## Na2Li2MoO4 (space group #2)
r2SCAN+U results
atomic volume: 11.4 Å³ per atom

## MgTl2Po2 (space group #72)
r2SCAN+rVV10 results
atomic volume: 36.0 Å³ per atom

## PrHoS3 (space group #63)
r²SCAN results
atomic volume: 23.9 Å³ per atom

## tetragonal RbCrF3 perovskite
r2SCAN+U results
atomic volume: 15.3 Å³ per atom